Computed values

r2SCAN with spin–orbit coupling gives intermetallic TaMnPt₂ (Pmmm, no. 47) an orbital moments (spins along c, Ta) of -0.010 μB, an orbital moments (spins along c, Mn) of 0.020 μB, an orbital moments (spins along a, Ta) of -0.005 μB and an orbital moments (spins along a, Mn) of 0.031 μB.